Computed values

Crystal; Space group; Case; Functional; Remark; Result; experimental value
Al2CuNi(110) slab; Fm-3m; d_slab = 8.2 Å; DFT (PBEsol); -; density of states within about 0.2 eV of the Fermi level 0.440 states/eV per atom; -
NbRh; -; (101) thin film, ~11 Å thick, outermost Nb replaced by Ta; N12; -; density of states within about 0.2 eV of the Fermi level 0.684 states/eV per atom; -
In6Y(100) slab; P4/nbm; d_slab = 9.8 Å; DFT-LDA; -; density of states within about 0.2 eV of the Fermi level 0.560 states/eV per atom; -
GeNb3Ta2; Cmmm; -; r2SCAN meta-GGA; -; energy of formation -0.2 eV/atom; -
ordered MoSe0.5Te1.5; P1; point defect I_Se (site 1 of 2), 1 of 4 replaced; DFT-LDA; doubtful: it includes the strain energy of another functional's geometry; substitution energy 1.1 eV; -
As4BiLa5; R-3m; -; PET-OMat-S (machine-learned potential); -; "elastic constant C44 45.72 GPa; Poisson's ratio (Hill average) 0.271; longitudinal speed of sound in a polycrystal 3.987 km/s; transverse speed of sound in a polycrystal 2.236 km/s; elastic Debye temperature 235.8 K"; -
Au2CuNi3Sn6(10-10) slab; P-3m1; d_slab = 3.5 Å; DFT (PBEsol); -; work function 4.4 eV; -
L12 Ni3Fe; Pm-3m; -; DFT (PBEsol); -; "density of states within about 0.4 eV of the Fermi level 0.863 states/eV per atom; spin polarisation near the Fermi level -59.48 %; largest spin moment on one atom 2.872 μB"; ordered moment = 2.99 μB (Cu3Au type, for Fe, ordered state)
AlAs6In5; Pm; neutral point defect V_As (site 3 of 6), 24 atoms/cell; r2SCAN meta-GGA; doubtful; "net spin moment of the cell 0.427 μB; largest spin moment on one atom 0.049 μB"; -
Al4CrMoRu6; Amm2; -; PBEsol+DMFT; -; computed band gap 0.0 eV; -
Pd6TaZn; P4/mmm; -; SOGGA; -; density of states within about 0.4 eV of the Fermi level 0.494 states/eV per atom; -
ordered ZnSn0.5Si0.5P2; C2; -; r2SCAN meta-GGA; -; computed band gap 1.5 eV; -
ordered Cs0.5RbKLi0.5Bi; R-3m; -; rev-vdW-DF2; -; "elastic constant C44 2.13 GPa; energy of mixing from Rb3K2LiBi2 and Cs3K2LiBi2 in the R-3m structure -3.470 meV/atom; Poisson's ratio (Hill average) 0.298"; -
As2CaPd; P2_1/m; neutral point defect He_i, 32-atom supercell, referenced to the pure elements; HSE06 hybrid DFT; doubtful: it includes the strain energy of another functional's geometry; defect formation energy 1.2 eV; -
AsHfMo; P31m; neutral point defect V_Mo, 27-atom supercell, referenced to the pure elements; WC; doubtful: it includes the strain energy of another functional's geometry; defect formation energy 0.9 eV; -
Mn2CuAs2O8; P-1; (001) surface, 18.5 Å film; r²SCAN+rVV10; -; largest spin moment on one atom 4.307 μB; -
Bi3Se3Te(010) slab; P2_1/m; d_slab = 10.1 Å; r2SCAN meta-GGA; -; density of states within about 0.2 eV of the Fermi level 0.278 states/eV per atom; -
MgAgInSeS2; Cm; -; PET-OMat-S (machine-learned potential); -; energy of formation -0.7 eV/atom; -
Au5Cu; Amm2; (010) surface, 8.5 Å film; EAM (force field); -; surface energy 1.2 J/m2; -
RuTa11; C2/m; neutral point defect O_i, supercell of 24 atoms, under tantalum-rich conditions; MACE-MPA-0 (machine-learned potential); -; defect formation energy -2.4 eV; -
NbScSi; P4/nmm; -; DFT (PBEsol); -; lowest optical phonon at the zone centre (negative if imaginary) 158.7 cm⁻¹; -
ordered Sn0.5Si3.5Ge3C; Imm2; neutral point defect Si_Ge (site 1 of 3), 32 atoms/cell; BEEF-vdW; -; density of states within about 0.4 eV of the Fermi level 0.180 states/eV per atom; -
AgAlS2; P3m1; point defect Co_Ag, 1 of 9 replaced; DFT-LDA; -; "net spin moment of the cell 2 μB; largest spin moment on one atom 1.893 μB"; -
CoSiZr2(010) slab; Pmc2_1; d_slab = 10.6 Å; DFT (PBEsol); -; surface energy 2.2 J/m2; -
Ba3O9Sn2Ta; P2/m; -; HSE06 hybrid DFT; doubtful: the average over energy may be far from the value at the Fermi level itself, and can even change the other way; density of states within about 0.4 eV of the Fermi level 0.067 states/eV per atom; -
Co5FeNi12; Cmmm; -; PET-OMat-S (machine-learned potential); without LO-TO splitting; top optical phonon 279 cm-1; -
Ga3Mg; I4/mmm; point defect Li_Ga (site 1 of 2), Li doping level: 16.7%; r2SCAN meta-GGA; -; density of states within about 0.4 eV of the Fermi level 0.331 states/eV per atom; -
Fe3Ge; Fm-3m; point defect Ni_Fe (next to 4 Fe and 4 Ge), 1 of 24 replaced; rVV10; -; "density of states within about 0.4 eV of the Fermi level 0.875 states/eV per atom; spin polarisation near the Fermi level -11.15 %; net spin moment of the cell 43.3 μB; largest spin moment on one atom 2.530 μB"; -
Ba2Pt3AgSn4; P-4m2; -; r²SCAN+SOC; -; density of states within about 0.4 eV of the Fermi level 0.482 states/eV per atom; -
ordered AgGaTe0.25S0.25Se1.5; P1; -; r2SCAN meta-GGA; -; energy of formation -0.4 eV/atom; -
Mo4TaTi2W2(001) slab; C2/m; d_slab = 6.7 Å; HSE06 hybrid DFT; doubtful: it includes the strain energy of another functional's geometry; surface energy 2.9 J/m2; -
ordered Sc0.25Ga0.75N; P-43m; -; r2SCAN meta-GGA; -; volume 12 Å³/atom; -